DFT results

formula & symmetry & case & functional & result \\
\hline
Mo3Mn3B4 & Amm2 & - & r2SCAN & density 8.02 g/cm³; energy above competing phases 25 meV/atom; cohesive energy 5.58 eV/atom; states at Fermi level 0.31 per eV per atom \\
monoclinic MgSrP3O2N5 & P2_1/c & - & r2SCAN & density 3.61 g/cm³; energy above competing phases -32 meV/atom; cohesive energy 5.17 eV/atom \\
monoclinic Nb3GaO9 & C2/c & - & r2SCAN & density 3.95 g/cm³; energy above competing phases 155 meV/atom; cohesive energy 6.25 eV/atom \\
trigonal Ru5MgSr18Na6O36 & P-3 & - & r2SCAN & density 5.05 g/cm³; energy above competing phases 27 meV/atom; cohesive energy 5.03 eV/atom; states at Fermi level 0.41 per eV per atom \\
orthorhombic GaFeMn4 & Cmmm & ISPIN = 1 & r2SCAN & density 8.74 g/cm³; cohesive energy 2.92 eV/atom; states at Fermi level 1.983 per eV per atom \\
triclinic Al15Mg24BiN32 & P1 & ISPIN = 1 & r2SCANh & density 3.41 g/cm³ \\
Ba8Zn7Tc(CO3)8F16 & P-6 & - & PBE0 & density 4.93 g/cm³; energy above competing phases 41 meV/atom \\
tetragonal FeHo2BaS5 & I4/mcm & - & r2SCAN & density 5.79 g/cm³; energy above competing phases 87 meV/atom \\
orthorhombic ZnNa2S2 & Ibam & - & r2SCAN+rVV10 & density 2.86 g/cm³; energy above competing phases 15 meV/atom; cohesive energy 3.19 eV/atom \\
orthorhombic CuSc2Si3 & Fmmm & - & r2SCAN & density 4.00 g/cm³; energy above competing phases 17 meV/atom; cohesive energy 4.97 eV/atom; states at Fermi level 0.29 per eV per atom \\
trigonal InGeTe3 & P-31m & - & optB86b-vdW & density 5.96 g/cm³; energy above competing phases 9 meV/atom \\
triclinic MoV7Sr32N32 & P1 & - & r2SCAN & density 4.56 g/cm³; energy above competing phases 23 meV/atom; cohesive energy 4.55 eV/atom \\